Crystal; Symmetry; Case; Method; Formation energy from the elements [eV/atom]
SrAlTaO₅; C2/c, no. 15; -; HSE06; -3.16
SnSi₂O₆; P1̄, no. 2; -; r2SCAN+rVV10; -2.57
Nb₁₂N₁₃; P6₃/m, no. 176; -; r2SCAN; -1.27
Y₄Si₂O₇S₃; I4₁/amd, no. 141; -; r2SCAN; -3.17
CoGeTeO₆; P4̄2₁m, no. 113; -; r2SCAN+U; -1.43
Mg₇Be₈Sn₁₆GeP₃₂; P4̄, no. 81; -; r2SCANh; -0.28
La₃CNCl₂; R3m, no. 160; -; r2SCAN+rVV10; -1.63
L10 Ni2FeGa; I4/mmm; -; r2SCAN; -0.23
Rb₂NpO₄; I4/mmm, no. 139; -; r2SCAN; -2.71
Ti6CuHgC3Bi; R3m; -; r2SCAN; -0.56
ScW3N6; C2/m; no spin; r2SCAN; -0.66
BaThSbS; P4/nmm, no. 129; -; r2SCAN+rVV10; -1.74
SrY2Ge2Te; Pmmn; -; r2SCAN; -1.16
Cu₂TaS₄; I4̄2m, no. 121; -; r2SCAN+D4; -0.64
NaZnAs; P4/nmm, no. 129; -; r2SCAN+rVV10; -0.53
Rh2Ti3Cl18; I4122; -; r2SCAN+U; -1.38
Cd₃(OH)₂Br₂Cl₂; R3̄m, no. 166; -; HSE06+D3; -1.08
Hg₄Zr₉N₆; R3̄m, no. 166; -; r2SCAN; -1.29
Zn₂SnSiN₄; Pc, no. 7; -; r2SCAN+rVV10; -0.58
Ba₃Y₂Zr₂Si₁₆N₂₈; P3m1, no. 156; -; r2SCAN; -1.41
ScNiB₃; R3̄m, no. 166; -; r2SCAN; -0.56
Na₂TiMo₃N₆; P6₃/mcm, no. 193; -; r2SCAN; -0.88
BiCdO₂Cl; P4mm, no. 99; -; r2SCAN+rVV10; -1.40
Ba3PtZrSe2S4; Cc; -; r2SCAN; -1.88
magnesium orthotellurate; Pna2₁, no. 33; -; r2SCAN; -2.31
KScSeS; R3m, no. 160; -; HSE06+D3; -1.99
Mg₁₃Co₃O₁₆; Pm3̄m, no. 221; -; HSE06; -2.55
K₂NaSc₉In₆Se₁₈; Cmcm, no. 63; -; r2SCAN; -1.52
LiInSeS; P3̄m1, no. 164; -; r2SCAN+rVV10; -1.02
Ti₂AsSe₂; R3̄m, no. 166; -; r2SCAN; -1.18
EuBi17Sb6Se35Br; Pm; -; r2SCAN+rVV10; -0.45
Hf₉N₁₀; P2/m, no. 10; -; r2SCAN; -1.88